First-principles data

formula; space group; case; functional; remark; result
V_Zn–H complex near the a-Al₂O₃/a-InGaZn₄O₇ interface; -; 2.4 Å from interface 1 on the amorphous InGaZn₄O₇ side; HSE; "one site in one model; includes a wider rearrangement of the stack; not checked against measurements"; passivation energy with respect to molecular H₂ for E_F at midgap of amorphous InGaZn₄O₇ (exothermic < 0) -2.27 eV
non-crystalline In–Ga–Zn oxide with [In]:[Ga]:[Zn] = 1:3:2; -; "O atom (bonded to 2 In and 1 Ga; 3.93 Å from the defect) at an O vacancy holding one H (charge -1; as H on metal; the missing O was bonded to 1 In and 2 Ga; nearest metals Ga at 1.5 Å, Ga at 1.7 Å, In at 2.7 Å, Zn at 3.1 Å and In at 3.5 Å)"; LAK on r2SCAN geometries; "such values missed their lab check; a learned potential made the glass; metals trap two of the electrons, and in HSE06 such forms are almost never as stable as charge +1"; C_Q(¹⁷O) 5.17 MHz
amorphous SiO2 with 4.1 OH per nm²; -; "MoO2Cl2 adsorbed on a full inhibitor layer of CF3COOH (bound by CF3COOH + OH* → C2O2F3* + H2O; 3.4 per nm²), 1.45 nm² cell"; r2SCAN+rVV10; "one patch of a glass that a learned potential made; the slab has a lower form"; "shortest Mo–O distance between the molecule and an inhibitor (Mo in the molecule, O in the inhibitor) 2.70 angstrom; z(Mo, precursor) − z(top heavy atom, undisturbed layer) -0.1 angstrom; Q_Bader(adsorbate) 0.01 e"
the gas-phase reaction Zr(OSiMe3)4 → Zr(OSiMe3)3 + OSiMe3; -; -; a collision-limit estimate on r2SCAN-D4//PBE0-D3(BJ); not checked against measurements; "common logarithm of an upper bound on the high-pressure-limit rate constant in s⁻¹ at 200 °C -38.6; common logarithm of an upper bound on the high-pressure-limit rate constant in s⁻¹ at 300 °C -28.2; common logarithm of an upper bound on the high-pressure-limit rate constant in s⁻¹ at 400 °C -20.8"
non-crystalline In–Ga–Zn oxide with [In]:[Ga]:[Zn] = 1:4:1; -; "In atom (bonded to 6 O; 3.34 Å from the defect) at interstitial H (charge +1; as a hydroxyl; nearest metals In at 2.5 Å, In at 2.7 Å, Ga at 3.0 Å, In at 3.2 Å and In at 3.3 Å)"; r²SCAN; "such values missed their lab check, which had only other elements; a learned potential made the glass; the sign means little, as η is near 1"; "¹¹⁵In NQCC (C_Q) -137 MHz; η (EFG) 0.99"
ordered Sc₀.₁₂₅Al₀.₈₇₅N; No. 8; substitutional In impurity at the Al site, atomically ordered alloy, substitution at the 2a Wyckoff site, 4 neighbouring N atoms, average site–N distance 1.91 Å; HSE; a charge may not be stable; free-to-bound emission linewidth at 300 K (hole capture in charge state -1) 0.65 eV
amorphous HfO2 with 6.7 OH per nm²; -; "reaction O-[C3H9Si]* + Hf(NMe2)4 → O-Hf(NMe2)3* + [C3H9Si]NMe2 (Hf(NMe2)4 = tetrakis(dimethylamido)hafnium) at a full inhibitor layer of (dimethylamino)trimethylsilane (bound by SiMe3(NMe2) + H* → SiC3H9* + C2H7N; 2.5 per nm²), less one molecule per cell,, 1.19 nm² cell, gas at 10 Pa"; transition-state theory on r2SCAN+rVV10; "not checked against measurements; from a constrained structure, not a true saddle; one patch of a glass that a learned potential made; other bonds change too; with estimated vibrations"; "base-10 logarithm of the Arrhenius A factor for reaction from the adsorbed precursor state in s⁻¹ at 250 °C 7.5; log10 of the rate constant from the adsorbed state in s⁻¹ at 250 °C -7.6"
non-crystalline In–Ga–Zn oxide with [In]:[Ga]:[Zn] = 10:1:1; -; O atom (bonded to 3 In and 1 Zn at 1.89 to 2.23 Å), defect-free, melt-quenched sample 2; LAK on r2SCAN geometries; "such values missed their lab check; a learned potential made the glass"; C_Q(¹⁷O) 0.95 MHz
bare (0001) surface of α-Al₂O₃; -; "surface Al atom (bonded to 3 O, and to C of the adsorbate; 0.4 Å above the adsorbate-free surface's top heavy atom; one of 3 alike) beside intact adsorbed AlMe3, adsorption density 0.73 nm⁻²"; HSE06 ΔSCF on r2SCAN+rVV10 geometries; "its lab check passed, but had no case like this; at best metastable, as a reacted form is lower"; Al 2p3/2 core-level shift with respect to the substrate line 0.27 eV
gas-phase reaction [NbI5]2 → 2 NbI5; -; -; a collision-limit estimate on ωB97M-V//PBE0-D3(BJ); "not checked against measurements; at the collision or kT/h limit"; "common logarithm of an upper bound on the high-pressure-limit rate constant in s⁻¹ at 200 °C 13.0; common logarithm of an upper bound on the high-pressure-limit rate constant in s⁻¹ at 300 °C 13.1"
IrSi; Pnma; O migration by the interstitial mechanism, at the highest saddle for diffusion in three dimensions, O next to 1 Si and 1 Ir, host Si displaced off the lattice sites; r²SCAN; -; "lower vibrational energy ħω of O perpendicular to the migration path (host atoms fixed) 17 meV; ħω of O (stiffer of two modes perpendicular to the path, fixed host) 111 meV"
clean (110) facet of Mo; -; inhibitor layer of methanesulfonic acid (bound by MeSO3H → CH3SO3* + ½ H2), surface cell area 1.54 nm², 0.7 molecules nm⁻²; r2SCAN+rVV10; -; work function Φ 3.90 eV
W_5 on TiN(111):O, with O in all sites of the next N layer; -; most stable flat-lying geometry; r2SCAN+rVV10; an idealized termination; "shortest intracluster W–W distance 2.30 angstrom; shortest bond length to surface O 1.92 angstrom; Q_Bader of the cluster 2.60 e; net spin magnetisation of the cluster by Hirshfeld partitioning 0.0 μB; adhesion energy from a single-point free-cluster reference at the supported geometry (positive if bound) 8.74 eV"
amorphous Si3N4 with 4.3 NH2 and 4.3 NH per nm² versus amorphous SiO2 with 4.1 OH per nm²; -; "initial uptake of HfCl4 after the inhibitor acetylacetone (enol) (100 Pa; a layer with a one-molecule gap in each cell wherever it stays), precursor at 10 Pa"; transition-state theory on optB88-vdW//r2SCAN+rVV10 (no better than guessing on published processes); "r2SCAN+rVV10 missed its lab check on sticking probabilities; first steps on ideal surfaces, not a film's selectivity; one patch of a glass that a learned potential made; the slab has a lower form; this approach missed its lab check on selectivity; uptake on Si3N4 may be too high"; log10(R_Si₃N₄/R_SiO₂) for uptake at 350 °C -6.5
clean (110) facet of W; -; "tetraisopropoxohafnium adsorbed on a full inhibitor layer of aniline (bound by aniline → C6H6N* + ½ H2; 2.0 per nm²), surface cell area 1.48 nm², p = 10 Pa"; transition-state theory on optB88-vdW//r2SCAN+rVV10; "not checked against measurements; with estimated vibrations"; log₁₀ of the equilibrium fractional surface coverage of the undissociated molecule at 250 °C, reactions excluded 0.0
amorphous oxide of In and Ga in the atomic ratio 1:1; -; "In atom (bonded to 5 O; to 6 O without the defect; 2.44 Å from the defect) at an O vacancy (charge +2; the missing O was bonded to 3 In; nearest metals In at 1.9 Å, In at 2.3 Å, In at 2.4 Å, In at 3.1 Å and Ga at 3.2 Å)"; r²SCAN; "such values missed their lab check, which had only other elements; a learned potential made the glass"; "¹¹⁵In NQCC (C_Q) -182 MHz; η (EFG) 0.77"